Simulation summary

We ran optB88-vdW//rev-vdW-DF2 on the reaction WO2Cl2(g) + 3/2 HCHO(g) → W(s) + 3/2 CO2(g) + 2 HCl(g) + 1/2 H2O(g) (remark: this method missed its lab check, putting depositions too far uphill) and found that its electronic energy change of the reaction, ΔE is 0.56 eV, its ΔrG at 200 °C, pi = 1 bar for every gas is -0.25 eV, its ΔrG at 300 °C, pi = 1 bar for every gas is -0.41 eV and its ΔrG at 400 °C, pi = 1 bar for every gas is -0.56 eV. We ran rev-vdW-DF2 on the reaction Ir(hfac)(CO)2(g) + 4 H2O(g) → Ir(s) + CF3CHO(g) + 2 CO2(g) + 3 CO(g) + 5/2 H2(g) + 3 HF(g) (hfac: hexafluoroacetylacetonate) (remark: this method missed its lab check, putting depositions too far uphill) and found that its electronic energy change of the reaction, ΔE is 2.85 eV, its ΔrG at 200 °C, pi = 1 bar for every gas is -2.41 eV, its ΔrG at 300 °C, pi = 1 bar for every gas is -3.34 eV and its ΔrG at 400 °C, pi = 1 bar for every gas is -4.27 eV.